Simulation summary

TASK run on Na3 O4 Pu1 (space group Fmmm), Pu-site W (WPu), 1/4 substitution finished: net spin magnetic moment per cell = 10 Bohr magnetons, largest local magnetic moment (spin contribution) = 4.045 Bohr magnetons
LDA run on Ag5 Pd4 (space group I4/mmm) (remark: doubtful: it includes the strain energy of another functional's geometry) finished: enthalpy of formation = 0.00 eV per atom
r2SCAN+SOC run on Hf1 Pd6 Zn5(010) slab (space group Cmmm), 12.0 Å thick film finished: work function = 4.44 eV
r2SCAN+SOC run on B2 C1 Ir2 La1(100) slab (space group I4/mmm), 7.7 Å thick film finished: work function = 4.13 eV
PBEsol run on Ir1 O4 Sc1 (space group P2_1/c), Ir-site Co (CoIr), 1/8 substitution (remark: doubtful: the cells may be in different spin or electronic states, so their differences needn't come from the stated change) finished: substitutional energy = -0.06 eV
r2SCAN run on Al1 Au2(010) slab (space group Cmc2_1), 13.3 Å thick film finished: ⟨dNN⟩ = 2.599 Å, height difference between the highest and lowest nuclei in the film = 11.29 Å, shortest interatomic distance = 2.537 Å
HSE06 run on Au5 Ge1 In1 (space group P4/mmm), In-site Sn (SnIn), 1/4 substitution (remark: doubtful: it includes the strain energy of another functional's geometry) finished: substitutional energy = 0.43 eV
PET-OMat-S (machine-learned potential) run on Fe1 Hg1 Pd6 (space group P4/mmm) finished: volume = 15.6 Å³/atom
r2SCAN+SOC run on Al5 Ir4 Nb1(110) slab (space group P4/mmm), 4.2 Å thick film finished: DOS near EF (about ±0.2 eV) = 0.561 states/eV per atom
PBEsol run on Ba3 Ca1 Mg1 (space group Cmcm) finished: volume = 47.1 Å³/atom
rMS-RPBEl run on ZrNbSn (space group I4/mmm), (001) surface, 15.4 Å film finished: calculated energy gap = 0.00 eV
SG4 run on LaRuIrB2 (space group I-4m2), (100) surface, 7.8 Å film finished: work function = 4.04 eV
PET-OMat-S (machine-learned potential) run on monoclinic Ga2S3 (space group Cc), Be substituting for Ga (site 2 of 2), 1 in 12 finished: substitutional energy = 0.33 eV
PBEsol run on La3GaO (space group P4/mmm), (110) surface, 5.3 Å film finished: DOS near EF (about ±0.2 eV) = 0.890 states/eV per atom
PBEsol run on Cu1 La1 Pd1 Sn2 (space group P4/nmm) (remark: without LO-TO splitting) finished: maximum zone-center phonon frequency (no LO-TO splitting) = 207 cm^-1
HSE06 run on Ag2 Sn1 Te3(010) slab (space group Fdd2), 20.3 Å thick film (remark: doubtful: it includes the strain energy of another functional's geometry) finished: γ_surf = 0.27 J m⁻²